Computed values

wurtzite AlN [P63mc], Sb on Al's site, charge +2; PBEsol (partly with r²SCAN force constants) + T-matrix (remark: not checked against measurements; the defect's scattering is probably a little low; a charged defect's resonance can depend on the cell's size); minimum resonant phonon-scattering frequency, sharp or broad, from the phase shifts δ(ω) 4.1 THz
4H-SiC [P63mc], F on C's site, 4H polytype, hexagonal (h) C site, neutral, 1 unpaired electron, F relaxed off the site; r²SCAN + T-matrix (remark: not checked against measurements; leaves out scattering by the defect's spin or reorientation; rough, as a distortion around the defect is nearly unstable); minimum resonant phonon-scattering frequency, sharp or broad, from the phase shifts δ(ω) 3.8 THz